Task: estimate the DFT (r2SCAN) result for CeAcPa2O8 [I-4m2].
Answer: electrons per atom (filled shells, Ac 5f) 0.5, band centre from the valence band top (filled shells, Ac 5f) -4.59 eV, electrons per atom (filled shells, Pa 6d) 1.5, band centre from the valence band top (filled shells, Pa 6d) -6.09 eV, electrons per atom (filled shells, Pa 5f) 1.5 and band centre from the valence band top (filled shells, Pa 5f) -4.54 eV

Task: estimate the DFT (r2SCAN) result for TbSm3O6 [R-3, no. 148].
Answer: distance to the next valence band 0.00 eV

Task: estimate the DFT (r2SCAN) result for PtNi4Sc [F-43m, no. 216].
Answer: bulk modulus 193 GPa

Q: What does r2SCAN+SOC give for PtSrF6 [R-3m, no. 166]?
A: The valence spin splitting is 0.00 meV, the valence spin splitting coefficient α is 0.00 eV Å, the conduction spin splitting is 0.00 meV and the conduction spin splitting coefficient α is 0.00 eV Å.

Q: What does DFT (r2SCAN) give for antiperovskite Fe3SnC [Pm-3m]?
A: The interband ε2 (3 eV) is 16 and the interband ε2 (5 eV) is 11.

Task: estimate the DFT (r2SCAN) result for GaRhV2 [I4/mmm, no. 139].
Answer: mean Bader basin volume (V) 11.5 Å³, mean Bader basin volume (Rh) 17.1 Å³ and mean Bader basin volume (Ga) 13.6 Å³

Task: estimate the DFT (r2SCAN) result for AgGaAl6 [P4/mmm].
Answer: states at the Fermi level per eV per atom of its element (Ag 4d) 0.083, states at the Fermi level per eV per atom of its element (Ga 4s) 0.10, states at the Fermi level per eV per atom of its element (Ga 4p) 0.34 and states at the Fermi level per eV per atom of its element (Al 3p) 0.27

Q: What does DFT (r2SCAN) give for Mo3Ti [Immm, no. 71]?
A: The mean Bader basin volume (Ti) is 10.1 Å³ and the mean Bader basin volume (Mo) is 17.5 Å³.